Task: estimate the PBEsol + non-self-consistent spin-orbit coupling on rescaled r2SCAN geometries result for a free-standing 0.77 nm thick (100) film of Ir (space group Fm-3m) (4 atomic layers, 300 K, current along [011]) (remark: not checked against measurements).
Answer: ballistic Landauer conductance per width 18.5 G₀/nm, area-specific ballistic conductance G_bal/A 1.87 ×10¹⁵ S/m², ballistic conductance per unit area normalised by its bulk value 0.962 and ratio of electrical conductivity to that of the bulk for a common constant relaxation time 0.617

Task: estimate the r²SCAN result for a freestanding (111) thin film (t = 1.12 nm) of RhAl (rhodium aluminide) (space group Pm-3m, #221) (13 atomic layers, Al-terminated on both sides, T = 300 K, transport along [10-1]) (remark: not checked against measurements).
Answer: G_ball/W (ΔE_F = -0.2 eV) 8.58 G₀/nm, G_ball/W (ΔE_F = -0.1 eV) 8.47 G₀/nm, G_ball/W (ΔE_F = +0.1 eV) 7.81 G₀/nm and G_ball/W (ΔE_F = +0.2 eV) 5.86 G₀/nm

Task: estimate the RPBE on rescaled r2SCAN geometries result for a free-standing 0.64 nm thick (001) film of TiSi2 (space group Fddd) (with a the shortest axis and c the longest, 3 atomic layers, with 5.1 H atoms/nm² adsorbed in an ordered layer on the top face, 300 K, current along [1-10]) (remark: not checked against measurements).
Answer: G_ball/W (ΔE_F = -0.2 eV) 3.77 G₀/nm, G_ball/W (ΔE_F = -0.1 eV) 3.21 G₀/nm, G_ball/W (ΔE_F = +0.1 eV) 3.70 G₀/nm and G_ball/W (ΔE_F = +0.2 eV) 4.65 G₀/nm

Q: What does RPBE on rescaled r2SCAN geometries give for a free-standing 4.02 nm thick (100) film of TiN (space group Fm-3m) (19 atomic layers, 300 K, current along [011]) (remark: not checked against measurements)?
A: The G_ball/W (ΔE_F = -0.2 eV) is 57.8 G₀/nm, the G_ball/W (ΔE_F = -0.1 eV) is 60.3 G₀/nm, the G_ball/W (ΔE_F = +0.1 eV) is 63.9 G₀/nm and the G_ball/W (ΔE_F = +0.2 eV) is 67.4 G₀/nm.

Q: What does PBEsol on rescaled r2SCAN geometries give for a freestanding (001) thin film (t = 1.25 nm) of TiSi (titanium monosilicide) (space group Pnma, #62) (20 atomic planes, Si/Ti termination top and bottom, bulk-truncated distance to the next Si/Ti layer 1.13 Å, 300 K, I ∥ [010]) (remark: not checked against measurements)?
A: The ballistic Landauer conductance per width is 6.27 G₀/nm, the area-specific ballistic conductance G_bal/A is 0.391 ×10¹⁵ S/m², the ballistic conductance per unit area normalised by its bulk value is 1.49 and the ratio of electrical conductivity to that of the bulk for a common constant relaxation time is 0.959.

Q: What does r²SCAN give for a free-standing 0.37 nm thick (10-10) film of NbSi2 (space group P6222) (5 atomic layers, both faces Si-terminated and cut 0.66 Å above the next Si layer, 300 K, current along [0001]) (remark: not checked against measurements)?
A: The ballistic Landauer conductance per width is 1.78 G₀/nm, the area-specific ballistic conductance G_bal/A is 0.373 ×10¹⁵ S/m², the ballistic conductance per unit area normalised by its bulk value is 1.10 and the ratio of electrical conductivity to that of the bulk for a common constant relaxation time is 1.04.

Q: What does RPBE on rescaled r2SCAN geometries give for a freestanding (11-20) thin film (t = 0.73 nm) of TaN (tantalum nitride) (space group P-6m2, #187) ([0001] transport, 5 ML slab, 300 K) (remark: not checked against measurements; functionals differ widely on its moments; very sensitive to the Fermi level)?
A: The ballistic Landauer conductance per width is 4.83 G₀/nm, the area-specific ballistic conductance G_bal/A is 0.505 ×10¹⁵ S/m², the ballistic conductance per unit area normalised by its bulk value is 18.0, the ratio of electrical conductivity to that of the bulk for a common constant relaxation time is 18.9 and the proportion of the ballistic conductance G_bal in the spin channel with the higher transmission is 50 %.

Task: estimate the r²SCAN result for a freestanding (100) thin film (t = 1.75 nm) of CoSi (cobalt monosilicide) (space group P213, #198) (32 atomic layers, both surfaces Co/Si-terminated and cut 1.32 Å above the next Co/Si plane, T = 300 K, transport along the higher-conductivity in-plane <100> direction) (remark: not checked against measurements; magnetic here, unlike the bulk, perhaps spuriously; functionals differ widely on its moments).
Answer: G_ball/W (ΔE_F = -0.2 eV) 3.79 G₀/nm, G_ball/W (ΔE_F = -0.1 eV) 3.07 G₀/nm, G_ball/W (ΔE_F = +0.1 eV) 4.13 G₀/nm and G_ball/W (ΔE_F = +0.2 eV) 3.94 G₀/nm

Task: estimate the RPBE on rescaled r2SCAN geometries result for a freestanding (111) thin film (t = 0.43 nm) of RuAl (ruthenium aluminide) (space group Pm-3m, #221) (5 atomic layers, Al-terminated on both sides, T = 300 K, transport along [1-21]) (remark: not checked against measurements; functionals differ widely on its moments).
Answer: ballistic Landauer conductance per width 3.95 G₀/nm, area-specific ballistic conductance G_bal/A 0.702 ×10¹⁵ S/m², ballistic conductance per unit area normalised by its bulk value 0.527 and ratio of electrical conductivity to that of the bulk for a common constant relaxation time 0.317

Q: What does r²SCAN give for a freestanding (100) thin film (t = 0.38 nm) of Rh (rhodium) (space group Fm-3m, #225) ([011] transport, 2 ML slab, 300 K) (remark: not checked against measurements; magnetic here, unlike the bulk, perhaps spuriously; functionals differ widely on its moments)?
A: The ballistic Landauer conductance per width is 9.47 G₀/nm, the area-specific ballistic conductance G_bal/A is 1.93 ×10¹⁵ S/m², the ballistic conductance per unit area normalised by its bulk value is 0.834, the ratio of electrical conductivity to that of the bulk for a common constant relaxation time is 0.578 and the G↑/(G↑ + G↓) in the ballistic limit (↑ = majority spin) is 38 %.

Q: What does PBEsol on rescaled r2SCAN geometries give for a free-standing 0.51 nm thick (111) film of CoSi2 (space group Fm-3m) (5 atomic layers, both faces Si-terminated and cut 1.53 Å above the next Si layer, 300 K, current along [1-21]) (remark: not checked against measurements)?
A: The G_ball/W (ΔE_F = -0.2 eV) is 7.23 G₀/nm, the G_ball/W (ΔE_F = -0.1 eV) is 6.52 G₀/nm, the G_ball/W (ΔE_F = +0.1 eV) is 6.11 G₀/nm and the G_ball/W (ΔE_F = +0.2 eV) is 5.81 G₀/nm.

Task: estimate the r²SCAN result for a freestanding (112) thin film (t = 1.74 nm) of TaP (tantalum phosphide) (space group I41md, #109) (thickness: 16 atomic layers, surfaces: nonequivalent, top termination: Ta, temperature: 300 K, current direction: [1-10]) (remark: not checked against measurements; magnetic here, unlike the bulk, perhaps spuriously; functionals differ widely on its moments).
Answer: G_ball/W (ΔE_F = -0.2 eV) 1.44 G₀/nm, G_ball/W (ΔE_F = -0.1 eV) 1.98 G₀/nm, G_ball/W (ΔE_F = +0.1 eV) 3.06 G₀/nm and G_ball/W (ΔE_F = +0.2 eV) 3.36 G₀/nm

Q: What does r²SCAN give for a freestanding (0001) thin film (t = 0.84 nm) of VSi2 (vanadium disilicide) (space group P6222, #180) ([11-20] transport, 4 ML slab, 300 K) (remark: not checked against measurements; magnetic here, unlike the bulk, perhaps spuriously)?
A: The G_ball/W (ΔE_F = -0.2 eV) is 2.79 G₀/nm, the G_ball/W (ΔE_F = -0.1 eV) is 2.52 G₀/nm, the G_ball/W (ΔE_F = +0.1 eV) is 3.77 G₀/nm and the G_ball/W (ΔE_F = +0.2 eV) is 4.79 G₀/nm.

Q: What does PBEsol + non-self-consistent spin-orbit coupling on rescaled r2SCAN geometries give for a freestanding (110) thin film (t = 0.45 nm) of W (tungsten) (space group Im-3m, #229) ([1-1-1] transport, 2 ML slab, 300 K) (remark: not checked against measurements)?
A: The G_ball/W (ΔE_F = -0.2 eV) is 7.06 G₀/nm, the G_ball/W (ΔE_F = -0.1 eV) is 7.56 G₀/nm, the G_ball/W (ΔE_F = +0.1 eV) is 8.55 G₀/nm and the G_ball/W (ΔE_F = +0.2 eV) is 8.18 G₀/nm.

Q: What does PBEsol on rescaled r2SCAN geometries give for a freestanding (110) thin film (t = 1.91 nm) of IrAl (space group Pm-3m, #221) ([001] transport, 9 ML slab, 300 K) (remark: not checked against measurements)?
A: The G_ball/W (ΔE_F = -0.2 eV) is 13.6 G₀/nm, the G_ball/W (ΔE_F = -0.1 eV) is 12.7 G₀/nm, the G_ball/W (ΔE_F = +0.1 eV) is 11.6 G₀/nm and the G_ball/W (ΔE_F = +0.2 eV) is 11.1 G₀/nm.

Task: estimate the PBEsol on rescaled r2SCAN geometries result for a freestanding (110) thin film (t = 1.13 nm) of MoSi2 (molybdenum disilicide) (space group I4/mmm, #139) (5 atomic layers thick, top surface covered by an ordered fluorine overlayer at 5.6 atoms nm⁻², T = 300 K, current ∥ [1-10]) (remark: not checked against measurements).
Answer: ballistic Landauer conductance per width 3.99 G₀/nm, area-specific ballistic conductance G_bal/A 0.274 ×10¹⁵ S/m², ballistic conductance per unit area normalised by its bulk value 2.25, ratio of electrical conductivity to that of the bulk for a common constant relaxation time 1.43 and G_bal/G_bal,clean along the same crystal direction 0.672

Q: What does PBEsol + non-self-consistent spin-orbit coupling on rescaled r2SCAN geometries give for a freestanding (11-20) thin film (t = 1.17 nm) of WC (tungsten carbide) (space group P-6m2, #187) ([0001] transport, 8 ML slab, 300 K) (remark: not checked against measurements; functionals differ widely on its moments)?
A: The G_ball/W (ΔE_F = -0.2 eV) is 5.29 G₀/nm, the G_ball/W (ΔE_F = -0.1 eV) is 5.77 G₀/nm, the G_ball/W (ΔE_F = +0.1 eV) is 8.70 G₀/nm and the G_ball/W (ΔE_F = +0.2 eV) is 9.81 G₀/nm.

Q: What does PBEsol on rescaled r2SCAN geometries give for a freestanding (111) thin film (t = 0.69 nm) of Al (aluminum) (space group Fm-3m, #225) (3 atomic layers thick, top surface covered by an ordered nitrogen overlayer at 7.3 atoms nm⁻², T = 300 K, current ∥ [1-21]) (remark: not checked against measurements)?
A: The G_ball/W (ΔE_F = -0.2 eV) is 8.61 G₀/nm, the G_ball/W (ΔE_F = -0.1 eV) is 8.57 G₀/nm, the G_ball/W (ΔE_F = +0.1 eV) is 7.23 G₀/nm and the G_ball/W (ΔE_F = +0.2 eV) is 7.55 G₀/nm.

Task: estimate the r²SCAN result for a freestanding (100) thin film (t = 1.02 nm) of Al3Sc (scandium trialuminide) (space group Pm-3m, #221) (5 atomic layers, Al-terminated on both sides, T = 300 K, transport along [010]) (remark: not checked against measurements).
Answer: ballistic Landauer conductance per width 7.04 G₀/nm, area-specific ballistic conductance G_bal/A 0.534 ×10¹⁵ S/m², ballistic conductance per unit area normalised by its bulk value 0.920 and ratio of electrical conductivity to that of the bulk for a common constant relaxation time 0.841

Task: estimate the PBEsol on rescaled r2SCAN geometries result for a free-standing 1.93 nm thick (001) film of Al3Ti (space group I4/mmm) (D022 structure, 9 atomic layers, both faces Al-terminated, 300 K, current along [110]) (remark: not checked against measurements).
Answer: G_ball/W (ΔE_F = -0.2 eV) 9.51 G₀/nm, G_ball/W (ΔE_F = -0.1 eV) 8.86 G₀/nm, G_ball/W (ΔE_F = +0.1 eV) 8.18 G₀/nm and G_ball/W (ΔE_F = +0.2 eV) 8.79 G₀/nm

Q: What does RPBE on rescaled r2SCAN geometries give for a freestanding (110) thin film (t = 0.94 nm) of Ta (tantalum) (space group Im-3m, #229) ([1-1-1] transport, 4 ML slab, 300 K) (remark: not checked against measurements)?
A: The G_ball/W (ΔE_F = -0.2 eV) is 18.3 G₀/nm, the G_ball/W (ΔE_F = -0.1 eV) is 16.5 G₀/nm, the G_ball/W (ΔE_F = +0.1 eV) is 15.5 G₀/nm and the G_ball/W (ΔE_F = +0.2 eV) is 14.7 G₀/nm.

Q: What does RPBE on rescaled r2SCAN geometries give for a freestanding (110) thin film (t = 0.23 nm) of Nb (niobium) (space group Im-3m, #229) (conduction along [001] at 300 K, thickness of 1 atomic plane) (remark: not checked against measurements)?
A: The G_ball/W (ΔE_F = -0.2 eV) is 7.48 G₀/nm, the G_ball/W (ΔE_F = -0.1 eV) is 7.70 G₀/nm, the G_ball/W (ΔE_F = +0.1 eV) is 8.56 G₀/nm and the G_ball/W (ΔE_F = +0.2 eV) is 8.79 G₀/nm.

Q: What does GGA-PBEsol give for a free-standing 0.79 nm thick (0001) film of Co (space group P63/mmc) (4 atomic layers, 300 K, current along [1-100]) (remark: not checked against measurements; a lower magnetic state may have been missed)?
A: The G_ball/W (ΔE_F = -0.2 eV) is 11.5 G₀/nm, the G_ball/W (ΔE_F = -0.1 eV) is 11.5 G₀/nm, the G_ball/W (ΔE_F = +0.1 eV) is 13.4 G₀/nm and the G_ball/W (ΔE_F = +0.2 eV) is 14.7 G₀/nm.

Task: estimate the RPBE on rescaled r2SCAN geometries result for a free-standing 0.75 nm thick (111) film of Mo3Al (space group Pm-3n) (11 atomic layers, both faces Al-terminated, 300 K, current along [10-1]) (remark: not checked against measurements).
Answer: ballistic Landauer conductance per width 2.20 G₀/nm, area-specific ballistic conductance G_bal/A 0.225 ×10¹⁵ S/m², ballistic conductance per unit area normalised by its bulk value 0.460 and ratio of electrical conductivity to that of the bulk for a common constant relaxation time 0.114